La6PS5 (C2/m), (010)-oriented surface, 12.4 Å slab
functional: HSE06
remark: doubtful: it includes the strain energy of another functional's geometry
specific surface energy: 0.93 J/m²

NaAlF4 (P21/m), zinc-for-aluminum substitution (Zn_{Al}), 1 out of 4
functional: r2SCAN
total spin moment ms of the cell: 1 μ_B
largest on-site spin moment: 0.239 μ_B

Co2PdNi (I-4m2), (100) surface, 3.6 Å film
functional: PBEsol
computed electronic band gap: 0.00 eV

ordered Sc0.25In0.5Al0.25N (I-4)
functional: PBEsol
average volume per atom: 13.7 A^3/atom

312 MAX phase Zr3C2Sn, molybdenum-for-zirconium substitution (Mo_{Zr}) (3-fold site), 1 out of 18
functional: optB88-vdW
remark: doubtful: it includes the strain energy of another functional's geometry
substitutional energy: 2.12 eV

La4PdAg3 (Pmm2), neutral missing silver atom (v_{Ag}) (site 3 of 3), 32-atom supercell, referenced to the pure elements
functional: HSE06
remark: doubtful: it includes the strain energy of another functional's geometry
E_f: 1.15 eV

Sc8FeRu3Pd4 (I4/mmm)
functional: WC
remark: doubtful
DOS within ~0.4 eV of EF: 0.390 states/eV per atom

Ga5Al3P2As6 (Pm)
functional: r2SCAN
computed largest gap near EF: 1.496 eV
computed energy of the lowest unoccupied state relative to the highest occupied state: 1.496 eV

Sr2CaP2O8 (R-3m), germanium-for-phosphorus substitution (Ge_{P}), 1 out of 8
functional: PBEsol
total spin moment ms of the cell: 0.999 μ_B
largest on-site spin moment: 0.262 μ_B

Rb2ZnPo2 (Ibam), gallium-for-zinc substitution (Ga_{Zn}), 1 out of 6
functional: optB88-vdW
remark: doubtful: the moment doesn't fit the electron count, so bands are partly filled on this k-mesh
total spin moment ms of the cell: 0.889 μ_B
largest on-site spin moment: 0.154 μ_B

KCdBiCl6 (P312), (11-20)-oriented surface, 3.5 Å slab
functional: AM05
remark: doubtful: it includes the strain energy of another functional's geometry
specific surface energy: 0.18 J/m²

BaRh2In (R-3m), (10-10) surface, 4.0 Å film
functional: HSE06
computed electronic band gap: 0.00 eV

CdIn8 (I4/mmm)
functional: OFR2
E_form: 0.01 eV atom⁻¹

Bi2InSe4I (C2/m), neutral indium antisite on the bismuth site (In_{Bi}), 24-atom supercell, referenced to the pure elements
functional: r2SCAN
E_f: 0.15 eV

NaCdSb (P4/nmm), mercury-for-cadmium substitution (Hg_{Cd}), 1 out of 8
functional: HSE06
computed largest gap near EF: 0.257 eV
computed energy of the lowest unoccupied state relative to the highest occupied state: 0.257 eV

HfNb3C2N2 (Cm), (010) surface, 6.1 Å film
functional: r2SCAN
remark: doubtful: the cells may differ in a second way, such as a distortion that only some of them made, so their differences needn't come from the stated change
DOS within ~0.2 eV of EF: 0.387 states/eV per atom